crystal  symmetry  system  theory  C_Q(⁶⁷Zn) [MHz]  Voronoi spin population of the atom [electrons]
wurtzite zinc oxide  -  oxygen–zinc divacancy (V_O–V_Zn), charge +1, spin 1/2, about C1 symmetry, nucleus: Zn with 4 O at 1.93 to 1.99 Å, 1.99 Å from the atom with the most spin  r2SCAN on HSE06 geometries  11.2  0.012
monoclinic InGaZnO4 (IGZO)  P2/m  substitutional N impurity at the O site, Ga and Zn ordered in rows, charge 0, spin 1/2, on the O site with 2 Ga and 2 Zn at a mean 2.03 Å, about Cs symmetry, nucleus: Zn with 1 N at 1.98 Å and 3 O at 1.98 to 2.00 Å, 1.98 Å from the atom with the most spin  PBEsol on HSE06 geometries  -11.9  0.013